Simulation summary

MGGAC gives triclinic C$_{20}$H$_{17}$N$_{3}$O$_{3}$ in #1 (at a pressure of 4 GPa) (remark: doubtful) an electron effective mass of 4.49 m0.